Relaxed structures from a DFT study of Mo at the Σ3 (111)[1-10] symmetric tilt grain boundary (coherent twin) in fcc Ir

They can include metastable forms and reference structures, such as a clean host or a free molecule. Learned potentials proposed many of the starting structures, and made any amorphous part.

A bicrystal and its third vector (Ir143Mo), relaxed in r2SCAN:
144
Lattice="8.1564 -4.7091 0 8.1564 4.7091 0 0.0001 -0.0001 26.6442" pbc="T T T"
Ir 6.119 -3.533 0
Ir 8.838 -3.532 -0.001
Ir 2.04 -1.176 -0.001
Ir 4.759 -1.177 0
Ir 7.479 -1.178 -0.001
Ir 10.197 -1.179 -0.001
Ir 12.914 -1.178 -0.001
Ir 3.398 1.177 -0.001
Ir 6.118 1.176 0
Ir 8.838 1.176 0
Ir 11.555 1.177 0
Ir 7.477 3.532 0
Ir 3.399 -1.963 2.227
Ir 6.118 -1.962 2.227
Ir 8.838 -1.963 2.23
Ir 11.555 -1.963 2.23
Ir 2.04 0.393 2.23
Ir 4.762 0.39 2.231
Ir 7.477 0.392 2.227
Ir 10.197 0.395 2.231
Ir 12.916 0.392 2.227
Ir 15.632 0.39 2.231
Ir 6.119 2.747 2.227
Ir 8.838 2.746 2.227
Ir 4.759 -2.748 4.438
Ir 7.479 -2.748 4.435
Ir 10.197 -2.748 4.441
Ir 0.681 -0.392 4.435
Ir 3.399 -0.392 4.435
Ir 6.118 -0.393 4.437
Ir 8.838 -0.394 4.435
Ir 11.556 -0.394 4.435
Ir 14.275 -0.393 4.437
Ir 4.758 1.962 4.435
Ir 7.478 1.962 4.438
Ir 10.197 1.962 4.437
Ir 7.467 -1.172 6.642
Ir 12.926 -1.172 6.642
Ir 10.197 3.519 6.642
Ir 6.121 -3.531 6.662
Ir 8.839 -3.531 6.665
Ir 4.757 -1.176 6.662
Ir 10.197 -1.181 6.665
Ir 3.397 1.178 6.665
Ir 6.116 1.178 6.662
Ir 8.837 1.174 6.662
Ir 11.556 1.174 6.662
Ir 7.48 3.533 6.662
Ir 6.119 -1.961 8.887
Ir 8.846 -1.968 8.896
Ir 11.548 -1.968 8.896
Ir 2.04 0.402 8.896
Ir 4.761 0.391 8.886
Ir 7.477 0.39 8.887
Ir 10.197 0.394 8.886
Ir 12.917 0.39 8.887
Ir 15.633 0.391 8.886
Ir 6.118 2.748 8.887
Ir 8.839 2.746 8.887
Ir 11.554 2.746 8.887
Ir 4.759 -2.748 11.094
Ir 7.5 -2.748 11.094
Mo 10.197 -2.748 11.121
Ir 0.692 -0.374 11.094
Ir 3.389 -0.374 11.094
Ir 6.119 -0.394 11.092
Ir 8.848 -0.412 11.094
Ir 11.545 -0.412 11.094
Ir 14.274 -0.394 11.092
Ir 4.737 1.962 11.094
Ir 7.478 1.961 11.094
Ir 10.197 1.962 11.092
Ir 6.117 -3.532 13.32
Ir 8.827 -3.539 13.314
Ir 4.76 -1.179 13.32
Ir 7.475 -1.177 13.326
Ir 10.197 -1.166 13.314
Ir 12.918 -1.177 13.326
Ir 3.41 1.17 13.314
Ir 6.12 1.177 13.32
Ir 8.837 1.177 13.32
Ir 11.557 1.177 13.319
Ir 7.478 3.53 13.319
Ir 10.197 3.528 13.326
Ir 10.197 -2.748 15.545
Ir 4.759 -2.748 15.552
Ir 7.477 -2.743 15.554
Ir 0.685 -0.396 15.554
Ir 3.396 -0.396 15.554
Ir 6.116 -0.392 15.554
Ir 8.833 -0.395 15.554
Ir 11.561 -0.395 15.554
Ir 14.277 -0.392 15.554
Ir 4.76 1.966 15.554
Ir 7.478 1.961 15.553
Ir 10.197 1.959 15.554
Ir 7.48 -4.316 17.76
Ir 6.117 -1.962 17.762
Ir 8.838 -1.963 17.758
Ir 11.555 -1.963 17.758
Ir 2.04 0.393 17.757
Ir 4.757 0.393 17.76
Ir 7.476 0.392 17.762
Ir 10.197 0.39 17.76
Ir 12.917 0.392 17.762
Ir 6.12 2.748 17.762
Ir 8.838 2.745 17.762
Ir 11.556 2.745 17.762
Ir 6.118 -3.533 19.984
Ir 8.837 -3.533 19.983
Ir 2.04 -1.178 19.984
Ir 4.759 -1.178 19.984
Ir 7.478 -1.178 19.984
Ir 10.197 -1.178 19.983
Ir 12.915 -1.178 19.984
Ir 3.4 1.176 19.983
Ir 6.119 1.176 19.984
Ir 8.837 1.177 19.984
Ir 11.556 1.177 19.984
Ir 7.478 3.531 19.984
Ir 4.759 -2.748 22.208
Ir 7.479 -2.747 22.207
Ir 10.197 -2.748 22.206
Ir 0.682 -0.393 22.207
Ir 3.399 -0.393 22.207
Ir 6.118 -0.393 22.207
Ir 8.837 -0.394 22.207
Ir 11.556 -0.394 22.207
Ir 14.275 -0.393 22.207
Ir 4.758 1.962 22.207
Ir 7.478 1.961 22.208
Ir 10.197 1.961 22.207
Ir 7.478 -4.318 24.414
Ir 3.4 -1.963 24.415
Ir 6.119 -1.963 24.415
Ir 8.837 -1.963 24.415
Ir 11.556 -1.963 24.415
Ir 2.04 0.392 24.415
Ir 4.759 0.392 24.414
Ir 7.478 0.392 24.415
Ir 10.197 0.392 24.414
Ir 12.915 0.392 24.415
Ir 6.118 2.746 24.415
Ir 8.837 2.747 24.415

A bicrystal and its third vector (Ir59Mo), relaxed in r2SCAN:
60
Lattice="4.0782 2.3546 -0.0001 -5.4376 4.7091 0 -0.0002 -0.0002 26.6539" pbc="T T T"
Ir -3.399 3.535 -0.001
Ir -0.678 3.531 -0.001
Ir 2.039 3.531 0.002
Ir -2.04 5.888 0.002
Ir -2.037 2.749 2.225
Ir 3.4 2.749 2.23
Ir 0.682 2.75 2.232
Ir -3.395 5.103 2.232
Ir -0.678 5.104 2.225
Ir -0.678 1.964 4.436
Ir 2.041 1.964 4.442
Ir -4.756 4.318 4.436
Ir -2.037 4.319 4.436
Ir 0.682 4.319 4.436
Ir -3.399 3.52 6.648
Ir -0.691 3.538 6.648
Ir 0.691 1.184 6.651
Ir 2.043 3.531 6.668
Ir -2.038 5.891 6.668
Ir 0.687 2.747 8.906
Ir 3.392 2.744 8.9
Ir -2.038 2.751 8.888
Ir -3.396 5.109 8.906
Ir -0.677 5.102 8.888
Ir -0.664 1.938 11.101
Mo 2.038 1.963 11.127
Ir -4.772 4.344 11.101
Ir -2.037 4.314 11.099
Ir 0.678 4.321 11.099
Ir 0.671 1.173 13.324
Ir -3.397 3.532 13.331
Ir -0.679 3.534 13.331
Ir 2.037 3.547 13.313
Ir -2.027 5.878 13.313
Ir -0.677 1.963 15.562
Ir 2.039 1.963 15.554
Ir -4.756 4.32 15.562
Ir -2.045 4.313 15.564
Ir 0.673 4.315 15.564
Ir -2.041 2.747 17.772
Ir 0.681 2.747 17.769
Ir 3.399 2.748 17.765
Ir -3.398 5.104 17.769
Ir -0.681 5.101 17.772
Ir 0.68 1.178 19.993
Ir -3.398 3.533 19.993
Ir -0.68 3.533 19.993
Ir 2.039 3.533 19.992
Ir -2.039 5.887 19.992
Ir -0.679 1.964 22.215
Ir 2.04 1.964 22.216
Ir -4.757 4.318 22.215
Ir -2.04 4.319 22.217
Ir 0.681 4.316 22.217
Ir -2.037 2.749 24.424
Ir 0.681 2.749 24.425
Ir 3.399 2.748 24.424
Ir -3.397 5.103 24.425
Ir -0.678 5.103 24.423
Ir 0.68 1.178 26.65

A bicrystal and its third vector (Ir35Mo), relaxed in r2SCAN:
36
Lattice="4.0782 -2.3546 0 4.0782 2.3546 0 -0.0002 0 26.6516" pbc="T T T"
Ir 2.039 -1.175 0
Ir 4.759 -1.175 0
Ir 3.399 1.179 0
Ir 2.039 0.398 2.228
Ir 4.762 0.392 2.228
Ir 7.474 0.392 2.228
Ir 0.68 -0.391 4.432
Ir 3.399 -0.391 4.432
Ir 6.118 -0.391 4.445
Ir 4.766 -1.171 6.653
Ir 3.391 1.183 6.653
Ir 6.118 1.17 6.653
Ir 2.039 0.404 8.903
Ir 4.767 0.389 8.903
Ir 7.468 0.389 8.903
Ir 0.68 -0.391 11.101
Ir 3.398 -0.391 11.101
Mo 6.117 -0.391 11.125
Ir 2.039 -1.163 13.319
Ir 4.747 -1.181 13.319
Ir 3.408 1.173 13.319
Ir 0.679 -0.391 15.561
Ir 3.398 -0.391 15.561
Ir 6.117 -0.391 15.556
Ir 3.397 -1.961 17.769
Ir 2.038 0.395 17.768
Ir 4.758 0.393 17.768
Ir 2.038 -1.175 19.992
Ir 4.756 -1.176 19.992
Ir 3.399 1.178 19.992
Ir 0.679 -0.391 22.215
Ir 3.398 -0.391 22.215
Ir 6.117 -0.391 22.214
Ir 3.399 -1.96 24.422
Ir 2.039 0.394 24.422
Ir 4.757 0.394 24.422
